First-principles data

* Y₂ScGa₉ [#123], neutral vacant Ga site (Va_Ga) (site 3 of 4), supercell of 48 atoms: r2SCAN+SOC N(E) within ~0.4 eV of EF 0.354 states/eV per atom
* BaPbI [#166]: r2SCAN+D3(BJ) lattice parameter a 4.958 Å, c-axis length 36.99 Å, D_calc 5.964 g/cc, mean nearest-neighbour distance 3.317 Å, mean spacing of neighbouring layers 12.33 Å
* PdAu₃In [#15], Hg dopant on an In site (Hg_In), 1 out of 6: optPBE-vdW N(E) within ~0.4 eV of EF 0.298 states/eV per atom
* ordered ScTe₀.₃₇₅Se₀.₆₂₅ [#44]: PET-MAD-S 1.6 (machine-learned potential) Voigt–Reuss–Hill shear modulus 40.21 GPa, Young's modulus E in the Hill approximation 102.9 GPa, maximum phonon frequency at Γ (simulation cell) 249.8 cm⁻¹, energy of mixing ΔE_mix (reference states: ScTe and ScSe, both in space group P63/mmc) 43.55 meV per atom, VRH Poisson's ratio 0.280, longitudinal acoustic velocity (polycrystalline average) 4.980 km s⁻¹
* NiCu₂Al₃ [#123], Li dopant on a Cu site (Li_Cu), 1 out of 8: PBEsol ΔE_sub 0.13 eV
* BaNiGe [Cmce]: MACE-MPA-0 (machine-learned potential) ΔEf -0.52 eV/atom
* LiInF₃, (001)-cut slab, about 13 Å thick, orientation given in the ordered crystal's axes, with thallium in place of the outermost indium: PBEsol vacuum work function 6.31 eV
* CsAuI₄O₁₂ [#5], N dopant on an O site (N_O) (site 3 of 6), 4.17% N doping: r2SCAN+D3(BJ) (remark: doubtful: it relaxed to a cell whose proportions differ from the given one's by over 8%) M_tot per cell 1 Bohr magnetons, largest on-site spin moment 0.714 Bohr magnetons
* FeNi₂ [#63]: r2SCAN theoretical E_gap 0.00 eV
* BaSrGeO₄ [#11], neutral interstitial Ba (Baᵢ), 28-atom cell, chemical potentials of the pure elements: SevenNet-l3i5 (machine-learned potential) formation energy 0.98 eV
* Zn₂GeSi₂O₈ [#12]: r2SCAN lattice parameter a 12.17 Å, b-axis lattice constant 2.815 Å, c-axis length 9.290 Å, angle between the a and c axes of the conventional cell 125.0 °
* RhPd₃(100) surface [#139], 5.8 Å thick: HSE12s N(E) within ~0.2 eV of EF 0.405 states/eV per atom, electron spin polarization in an energy window around EF -47.23 %, largest on-site spin moment 1.775 Bohr magnetons